According to LDA, K2HgSe2 [I4/mmm] has an electron effective mass of 0.35 m₀.
At the PBEsol level, BaSrAg4Ge2Si2 [Amm2] (+1.5% biaxial strain in the (001) plane) shows a density of electronic states g(E) within roughly 0.2 eV on either side of the Fermi level of 0.347 states/eV per atom, a total energy per atom referenced to zero strain of 3.249 meV per atom and a mean in-plane stress σ∥ (positive = tensile) of 1.603 GPa.
At the SOGGA11 level, SbRuO3 [#161] shows a density of electronic states g(E) within roughly 0.4 eV on either side of the Fermi level of 0.419 states/eV per atom, a polycrystalline shear modulus in the Voigt-Reuss-Hill approximation of 62.66 GPa, a Hill-averaged Young's modulus of 167.2 GPa, a C11 of 282.5 GPa, a C12 of 205.7 GPa and a C13 of 96.23 GPa.
At the r2SCAN level, VLiMgO4 [#63] shows a mean electronic dielectric constant ε∞ of 3.412 and a n_avg (long-wavelength limit, mean over directions) of 1.847.